Simulation summary

Fe2PtNi2 (Cm) | GGA-PBEsol | shortest Ni–neighbor distance in the first coordination shell: 2.444 Å | first-shell Ni bond distance (max.): 2.630 Å
Ni3Sb2PCl (#5) | GGA-PBEsol | shortest Ni–neighbor distance in the first coordination shell: 2.139 Å | first-shell Ni bond distance (max.): 2.290 Å
NiLiP2O7 (#5) | r²SCAN | shortest Ni–neighbor distance in the first coordination shell: 1.879 Å | first-shell Ni bond distance (max.): 2.110 Å
Mn2Fe3Ni5 (P2/m) | GGA-PBE | shortest Ni–neighbor distance in the first coordination shell: 2.500 Å | first-shell Ni bond distance (max.): 2.602 Å
Ni5Ir3Ge2Si6 (#6) | GGA-PBE | shortest Ni–neighbor distance in the first coordination shell: 2.282 Å | first-shell Ni bond distance (max.): 2.992 Å
NiCu5 intermetallic (#12) | GGA-PBEsol | shortest Ni–neighbor distance in the first coordination shell: 2.498 Å | first-shell Ni bond distance (max.): 2.515 Å
PtNi2 intermetallic (#10) | GGA-PBEsol | shortest Ni–neighbor distance in the first coordination shell: 2.506 Å | first-shell Ni bond distance (max.): 2.759 Å
Pt3NiSi4 (platinum nickel silicide) (#11) | GGA-PBEsol | shortest Ni–neighbor distance in the first coordination shell: 2.286 Å | first-shell Ni bond distance (max.): 2.453 Å